Calculated properties

orthorhombic Ni2YSi [Pnma] was studied in r2SCAN, where its net magnetic moment μ equals 0.00 μ_B/atom.
cubic Cd8Te7S [F-43m] was studied in the study of doping limits (r²SCAN, against HSE06's band edges), where its n-type Fermi-level pinning position below the conduction band edge equals -0.64 eV, its p-type doping limit relative to the valence band maximum equals -0.22 eV and its lower of the two doping limits, each measured into the gap from its band edge equals -0.64 eV.
A fluorine interstitial in tetragonal Zr2Hf2O [P4/mmm] was studied in r2SCAN, where its single-atom fluorine binding energy in the host equals 3.63 eV, its relaxation volume of one F interstitial equals 4.3 Å^3 and its Δμ_tot of the cell upon incorporation of a single F atom equals 0.00 μ_B.
Within r2SCAN, monoclinic TlRb3O3 [P2_1/c] is found to have a density of 5.27 g cm⁻³, a decomposition energy (negative if stable) of -24 meV per atom and a cohesive energy E_c of 3.04 eV atom⁻¹.
Within DD-r²SCANH with spin-orbit coupling, trigonal thallium pyrovanadate (Tl4V2O7) [P-3m1] is found to have a calculated E_g of 3.63 eV.
A fluorine interstitial in G-type lanthanum pyrosilicate was studied in r2SCAN, where its single-atom fluorine binding energy in the host equals 0.68 eV, its relaxation volume of one F interstitial equals 5.2 Å^3 and its Δμ_tot of the cell upon incorporation of a single F atom equals 1 μ_B.
Within r2SCAN, the (01-15) surface of rhombohedral AuNb4 [R-3m] is found to have a work function of 4.33 eV.
Within r²SCAN+rVV10, rhombohedral CdRb4P2 [R-3m] is found to have a bulk modulus K of 17 GPa.
Within an optimally tuned hybrid (PBE-based, with a spin-orbit correction), orthorhombic La2SiO4Se [Pbcm] is found to have an offset of the lowest direct gap above the band gap, calculated with the optimally tuned hybrid of 0.09 eV.
A gallium interstitial in orthorhombic Mn5GeSi2 [Amm2] was studied in r2SCAN, where its single-atom gallium binding energy in the host equals -1.27 eV, its relaxation volume of one Ga interstitial equals 11.5 Å^3 and its Δμ_tot of the cell upon incorporation of a single Ga atom equals -1.48 μ_B.
Within r²SCAN+rVV10, rhombohedral Cr3Zn3O8 [R-3m] is found to have a V/N of 10.2 Å^3/atom.
NiAs-type MgTe [P63/mmc] (temperature: 300, carriers: electrons, doping: 19) was studied in strained cells' stresses (r²SCAN+rVV10), where its longitudinal modulus C_L as entered in AMSET equals 86 GPa.